First-principles data

Task: estimate the DFT (PBE) result for a (110)-cut slab of RuSc (roughly 9 Å in thickness, outermost Sc sites occupied by Al).
Answer: work function φ 4.6 eV